First-principles data

Calculations on yttrium scandium indium nitride (YSc2InN4) (space group I4/mmm) (sheared by +4.5% between the [110] and [001] axes) with r²SCAN yield a lowest optical phonon frequency at Γ (imaginary shown as negative) of 133.6 cm-1. With r²SCAN, we obtain for CuPt-ordered InGaSb2 (space group R3m) a lowest optical phonon frequency at Γ (imaginary shown as negative) of 33.00 cm-1. With PBEsol, we obtain for Si2CGe (space group I-42d) a lowest optical phonon frequency at Γ (imaginary shown as negative) of 143.7 cm-1. Calculations on SrGeO3 (space group R32) with rigid-ion Morse (force field) yield a lowest optical phonon frequency at Γ (imaginary shown as negative) of 49.16 cm-1. With MACE-MPA-0 (machine-learned potential), we obtain for nickel aluminum arsenide (Ni2AlAs) (space group Pmn21) a lowest optical phonon frequency at Γ (imaginary shown as negative) of 106.5 cm-1. With SevenNet-l3i5 (machine-learned potential), we obtain for barium aluminum zirconium sulfide (BaAl2ZrS6) (space group I-42m) a lowest optical phonon frequency at Γ (imaginary shown as negative) of -219.1 cm-1. With PBEsol, we obtain for InAlO2 (space group P63/mmc) a lowest optical phonon frequency at Γ (imaginary shown as negative) of 46.63 cm-1. Calculations on ordered PbSe0.5Te0.5 (space group P3m1) with AM05 yield a lowest optical phonon frequency at Γ (imaginary shown as negative) of 28.93 cm-1.